{"formula": "SnCl(OH)₃⁺ → OH⁺ + SnCl(OH)₂ (gas phase)", "xc": "ωB97M-V//ωB97X-D3(BJ)", "remark": "not checked against measurements", "dissociation energy at 0 K [eV]": 5.90}
{"formula": "α-quartz SiO2", "sg": "P3221", "case": "Nb on Si's site, charge -1, spin 1, about C2 symmetry, nucleus: O with 1 Si at 1.58 Å and 1 Nb at 2.02 Å, 2.02 Å from the atom with the most spin, mean of 2 alike", "xc": "PBEsol on HSE06 geometries", "isotropic ¹⁷O hyperfine constant A_iso [MHz]": 2.49, "A_dip(¹⁷O) (A∥ = A_iso + 2A_dip) [MHz]": 3.05, "CQ(¹⁷O) [MHz]": -2.72, "Voronoi atomic spin population ρ [electrons]": 0.114}
{"formula": "bare AlN(10-10)", "case": "etch step HCl(g) → Cl (on 1 Al) + H (on 1 N) (HCl splitting its H-Cl bond, starting over Al and N), 0.93 nm² cell", "xc": "RPBE//r²SCAN+rVV10", "remark": "not checked against measurements", "E(product) − E(separated reactants) [eV]": -2.65, "energy of the same dissociation (from the separated reactants to its lowest product found, which may be bonded otherwise than in the equation) [eV]": -2.86}
{"formula": "fcc aluminum", "case": "vacancy-mediated platinum diffusion on the aluminum sublattice, path: the lowest for long-range travel", "xc": "DFT (PBEsol)", "remark": "this method missed its lab check", "minimum eigenvalue of ΔPij = Pij(saddle) − ⟨Pij(ground state)⟩, averaged over orientations, P being the elastic dipole tensor (positive for expansion) [eV]": 2.7, "second-largest eigenvalue of the migration dipole tensor P_sad − ⟨Pgs⟩, ground state averaged over its orientations, positive sign for dilation [eV]": 4.5, "max. principal value of the migration dipole tensor, transition state minus orientational average of the ground state (> 0 for expansion) [eV]": 5.9}
{"formula": "reaction of H₂O₂ with GaF₂(H₂O)–OGa(OH)₂(H₂O) (model compound for Ga₂O₃) in water that cleaves the Ga–O linkage but not the reagent's O–O bond", "case": "3 further explicit waters, etchant at 1 mol/L, a path on which the metal first binds the new group", "xc": "r²SCAN-D4/SMD//B3LYP-D4", "remark": "this method missed its lab check; the metal has fewer neighbors than in many solids, so may react far more easily than its film; the metal may hold too few waters; ωB97M-V's barriers on metals are below measured ones; forms with a further bridge, which can be much lower, were left out", "activation free energy at 25 °C (largest rise from the reactants or any earlier minimum) [kJ/mol]": 42.0, "log₁₀(k_TST/s⁻¹) per bond (25 °C, [etchant] = 1 M)": 5.4}
{"formula": "a Si dangling bond (backed by two C and one N) near the interface of nitrided SiO2 on 4H-SiC(11-20)", "case": "0.6 Å into the 4H-SiC from interface 2, total charge +1, reaction: Si-H + H on an anion → bare Si + H2", "xc": "r²SCAN + harmonic transition-state theory", "remark": "one path at one site in one model; only H's modes are counted; no tunnelling; the same calculation in HSE06 missed its lab check", "reverse H/D kinetic isotope effect at 125 °C": 2.1, "reverse H/D kinetic isotope effect at 400 °C": 2.0}
{"formula": "O vacancy with added S near the amorphous Al₂O₃/amorphous InGaZn₄O₇ interface", "case": "0.2 Å into the amorphous Al2O3 from interface 1", "xc": "TASK", "remark": "one site in one model; one charge is only metastable; the glass itself may hold the carrier; the same calculation in HSE06 missed its lab check", "thermodynamic charge-state transition energy (+1/0) measured from the valence band top of amorphous InGaZn₄O₇ [eV]": -0.13}
{"formula": "gaseous B(NMe2)2", "case": "name: bis(dimethylamido)boron", "xc": "binary-encounter-Bethe (BEB) theory on Hartree-Fock orbitals with an ωB97M-V threshold", "remark": "not checked against measurements", "σ_ion (total, electron impact, 8 eV) [Å²]": 0.295, "σ_ion (total, electron impact, 10 eV) [Å²]": 0.699, "σ_ion (total, electron impact, 12 eV) [Å²]": 1.37, "σ_ion (total, electron impact, 15 eV) [Å²]": 2.59, "σ_ion (total, electron impact, 20 eV) [Å²]": 6.05, "σ_ion (total, electron impact, 30 eV) [Å²]": 11.5}
{"formula": "Al in place of Hf paired with a vacancy of O at the 180° domain wall on (100) in polar orthorhombic (Pca21) HfO2", "case": "with the tetragonal pattern kept and the polar layers in register, charge +1, defect at (0, 0, 0) and (0.25, -0.25, -0.25) of the non-polar parent's cell, 3-fold O site, one defect per 51 Å² of wall", "xc": "r²SCAN+rVV10", "shortest Al bond length at the most stable site at the domain wall [Å]": 1.83, "Al Bader charge at the energetically favored wall site [e]": 2.58, "shortest Al bond length in the preferred domain [Å]": 1.83, "Bader partial charge of the aluminum atom in its preferred domain [e]": 2.58}
{"formula": "Mo(110) slab with a p(2×1) array of O adatoms in threefold-coordinated hollows (½ monolayer)", "case": "surface Mo atom (bonded to O and 10 Mo, and to Cl of the adsorbate; 1.1 Å below the adsorbate-free surface's top heavy atom; one of 3 alike) beside intact adsorbed TiCl4, coverage 0.89 per nm²", "xc": "RPBE ΔSCF on r²SCAN+rVV10 geometries", "remark": "its lab check passed, but had no case like this; partly dissociated, with a bond stretched by over 18%; at best metastable, as a reacted form is lower", "Mo 3d5/2 binding energy (referenced to the Fermi level, calibrated to one measured line) [eV]": 228.04, "Mo 3d5/2 chemical shift referenced to the substrate's own Mo 3d5/2 line [eV]": 0.15}
{"formula": "an extra Ca atom in fluorosilicate glass (SiOF) with 7% F", "case": "Fermi level at mid-gap", "xc": "DD-PBE0 on r²SCAN geometries", "remark": "not checked against measurements; the glass is a bond-switching model", "charge state with the lowest formation energy [e]": 2}
{"formula": "HF-mediated Si–O bond cleavage of Si(OH)₃-OH in water", "case": "no further explicit waters, etchant at 1 mol/L, associative path", "xc": "LC-ωPBE-D3(BJ)/SMD//B3LYP-D4", "remark": "this method missed its lab check", "activation free energy at 25 °C (largest rise from the reactants or any earlier minimum) [kJ/mol]": 96.1, "log₁₀(k_TST/s⁻¹) per bond (25 °C, [etchant] = 1 M)": -4.0}
{"formula": "CCCHCCHCC* dissociation into CCHCCHCC* and C* on Ru(10-15)", "xc": "harmonic transition-state theory on RPBE//rev-vdW-DF2", "remark": "the barrier may be too low, as DFT didn't follow the whole path", "log10 of the forward rate coefficient in s⁻¹ at 200 °C": -1.8, "log10 of the forward rate coefficient in s⁻¹ at 300 °C": 0.8, "log10 of the forward rate coefficient in s⁻¹ at 400 °C": 2.5, "lg(k_rev/s⁻¹) at 300 °C, site-normalised, unit coverages": 0.4}
{"formula": "sinoite (disilicon dinitride oxide)", "case": "vacant silicon site neighboring an oxygen antisite on the nitrogen site, in its lowest form at each charge", "xc": "HSE06 hybrid DFT", "remark": "not checked against measurements", "(1-/0) level relative to the valence band maximum [eV]": 1.97, "pressure coefficient of ε(0/-1) − EV [meV/GPa]": 11, "d(EC − ET)/dp, 0/-1 level [meV/GPa]": 46}
{"formula": "InGaZnO₄ (amorphous, low density, 5.24 g/cm³)", "case": "O atom (bonded to 1 In and 3 Zn; 3.32 Å from the defect) at interstitial H (charge -1; as H on metal; nearest metals Zn at 1.8 Å, In at 1.9 Å, In at 2.8 Å, Ga at 2.8 Å and In at 3.1 Å)", "xc": "r2SCAN meta-GGA", "remark": "not checked against measurements; a learned potential made the glass; usually not the lowest form at this charge; without the cell's charged background, about 0.2 eV higher per unit of positive charge; with the core hole its sign may differ", "initial-state ΔBE(O 1s) vs. the O mean in the defect-free film [eV]": -0.10, "initial-state O 1s core-level binding energy shift relative to the same atom in the defect-free structure [eV]": 0.13}
{"formula": "4H-silicon carbide", "sg": "P6₃mc", "case": "carbon-site oxygen neighboring silicon-site germanium, 4H polytype, charge 0, on the Si site with 4 C at 1.89 to 1.90 Å and the C site with 4 Si at 1.89 Å, atom: Si with 1 O at 1.68 Å and 3 C at 1.84 to 1.91 Å, 1.7 Å from the defect", "xc": "HSE06 ΔSCF on r²SCAN geometries", "remark": "such values missed their lab check; the frozen core may make Si's shifts 10 to 20% too large", "Si 2p binding energy shift with respect to the corresponding site in the pristine bulk [eV]": 0.66, "Si 2p core-level binding energy shift relative to the average over Si sites in the perfect crystal [eV]": 0.68}